First-principles data

According to r²SCAN, perovskite NdNiO3 in Pnma, no. 62 has a Curie temperature (Tc) without the contribution of 4f moments of 420 K, a molecular-field ordering temperature without the contribution of the 4f moments of 700 K, a paramagnetic Curie temperature θp with 4f moments omitted of 700 K and a width of the magnon spectrum of 927 meV.